With r2SCAN+rVV10, we obtain for the (0001) surface of NdNaSe2 (space group R-3m) (terminated by half a layer of Na, with Se beneath) an E_surf of 0.55 J/m^2.

With DFT (r2SCAN), we obtain for the (101) surface of W3P (space group I-42m) (terminated by half a layer of P, with W beneath) an E_surf of 2.49 J/m^2.

With DFT (r2SCAN), we obtain for the (101) surface of CrH2 (space group I4/mmm) (H-terminated, with Cr beneath) an E_surf of 0.67 J/m^2.

With DFT (r2SCAN), we obtain for the (10-10) surface of CuMg4La (space group P-62m) (Mg-terminated, with La beneath) an E_surf of 1.01 J/m^2.

With DFT (r2SCAN), we obtain for the (11-2) surface of Sc6CP2Se3 (space group C2/m) (ending in Sc over Sc4CP2Se3) an E_surf of 0.69 J/m^2.

Calculations on the (100) surface of Bi2TlCl7 (space group P-1) (Cl-terminated, with Tl and Cl beneath) with r2SCAN+rVV10 yield an E_surf of 0.23 J/m^2.

Calculations on the (21-30) surface of wurtzite GaP (space group P63mc) (ending in GaP over GaP) with DFT (r2SCAN) yield an E_surf of 0.81 J/m^2. Experiment gives GaP (F-43m) a surface energy of 1.5 J/m² (single crystal, (110) face, indentation bend fracture).

Calculations on the (101) surface of Pt2LaSi2 (space group P4/nmm) (terminated by half a layer of La, with PtSi beneath) with DFT (r2SCAN) yield an E_surf of 1.40 J/m^2.

Calculations on the (112) surface of double perovskite WCuSr2O6 (terminated by half a layer of O, with O beneath) with DFT (r2SCAN) yield an E_surf of 0.95 J/m^2.

With r2SCAN+rVV10, we obtain for the (011) surface of PbTlI3 (space group Cmcm) (I-terminated, with I and I beneath) an E_surf of 0.21 J/m^2.

Calculations on the (10-1) surface of ScV3O9 (space group C2/c) (ending in half a plane of O over VO, O and O) with DFT (r2SCAN) yield an E_surf of 0.65 J/m^2.

Calculations on the (100) surface of L21 GaCu2Sc (terminated by half a layer of Cu, with ScGa beneath) with DFT (r2SCAN) yield an E_surf of 1.70 J/m^2.

With r2SCAN+rVV10, we obtain for the (101) surface of Bi2AgY (space group P4/nmm) (Bi-terminated, with AgBi beneath) an E_surf of 0.90 J/m^2.

With DFT (r2SCAN), we obtain for the (001) surface of η-Mn3N2 (space group I4/mmm) (MnN-terminated, with Mn beneath) an E_surf of 1.21 J/m^2.

With DFT (r2SCAN), we obtain for the (001) surface of RbSbBrF3 (space group P-1) (Br-terminated, with Sb beneath) an E_surf of 0.16 J/m^2.

With DFT (r2SCAN), we obtain for the (010) surface of clinopyroxene MgGeO3 (space group C2/c) (terminated by 2 O, with Mg beneath) an E_surf of 1.04 J/m^2.

Calculations on the (110) surface of MnV (space group Pm-3m) (MnV-terminated, with MnV beneath) with DFT (r2SCAN) yield an E_surf of 2.24 J/m^2.

With DFT (r2SCAN), we obtain for the (010) surface of Sn2P2S6 (space group P2_1/c) (S-terminated, with S beneath) an E_surf of 0.12 J/m^2.

With DFT (r2SCAN), we obtain for the (0001) surface of CrScS3 (space group R-3) (Cr-terminated, with 3 S beneath) an E_surf of 0.36 J/m^2.

Calculations on the (111) surface of In2Ca6O (space group Fm-3m) (Ca3In-terminated, with O beneath) with DFT (r2SCAN) yield an E_surf of 0.71 J/m^2.

Calculations on the (10-1) surface of WSiO5 (space group C2/c) (terminated by half a layer of SiO, with O beneath) with DFT (r2SCAN) yield an E_surf of 0.81 J/m^2.

With DFT (r2SCAN), we obtain for the (001) surface of Ca4Pt3Au (space group P4/mmm) (ending in half a plane of PtAu over 2 Ca) an E_surf of 1.10 J/m^2.

Calculations on the (001) surface of Sc5Ge4 (space group Pnma) (terminated by half a layer of Sc, with 2 Ge beneath) with DFT (r2SCAN) yield an E_surf of 1.45 J/m^2.

With DFT (r2SCAN), we obtain for the (010) surface of SiO2 (space group Ibam) (O-terminated, with Si beneath) an E_surf of 2.41 J/m^2. Experimentally, SiO2 (phase not stated) has a mean surface energy of 0.307 J/m² (silica).

With DFT (r2SCAN), we obtain for the (010) surface of Ni2BaGe2 (space group Pnma) (terminated by half a layer of Ba, with Ge beneath) an E_surf of 0.76 J/m^2.

With r2SCAN+rVV10, we obtain for the (10-12) surface of PdLa2As2 (space group P6_3/mmc) (La-terminated, with half a layer of Pd and As beneath) an E_surf of 1.25 J/m^2.

With DFT (r2SCAN), we obtain for the (021) surface of Ir2Fe (space group Cmcm) (Fe-terminated, with Ir beneath) an E_surf of 2.55 J/m^2.

With DFT (r2SCAN), we obtain for the (010) surface of Sn2IF3 (space group Cmcm) (ending in half a plane of I over 2 Sn) an E_surf of 0.11 J/m^2.

Calculations on the (120) surface of ZrMo2O8 (space group Pmn21) (ending in O over O, O (out of MoO), half a plane of O, MoO, Mo (out of MoO), Zr and O) with DFT (r2SCAN) yield an E_surf of 0.59 J/m^2.

With DFT (r2SCAN), we obtain for the (001) surface of orthorhombic Sr2Si (space group Pnma) (Sr-terminated, with Si beneath) an E_surf of 0.58 J/m^2.

With DFT (r2SCAN), we obtain for the (001) surface of CuBiO3 (space group Pnma) (terminated by Bi (out of Bi2Cu2), with 2 O, O, BiCu2 (out of Bi2Cu2) and O beneath) an E_surf of 0.88 J/m^2.

With r2SCAN+rVV10, we obtain for the (001) surface of C20H44Li2N4 (space group P-1) (ending in H over H (out of CH2), CH (out of CH2), H (out of CH2), CH, CH (out of CH2) and 2 H) an E_surf of 0.11 J/m^2.